{"formula": "ordered Li3Ge0.5Si0.5", "sg": "P2_1/m", "xc": "r2SCAN+rVV10, from the Fermi surface", "average plasma frequency [eV]": 2.85}
{"formula": "Y7Ru2N4", "sg": "I4/mmm", "xc": "r2SCAN+rVV10, from the Fermi surface", "average plasma frequency [eV]": 3.46}
{"formula": "As2 Cs1 Rh2", "sg": "I4/mmm", "xc": "r2SCAN, from the Fermi surface", "average plasma frequency [eV]": 3.29}
{"formula": "Nd5Sb3", "sg": "P63/mcm", "xc": "r2SCAN+rVV10, from the Fermi surface", "average plasma frequency [eV]": 2.77}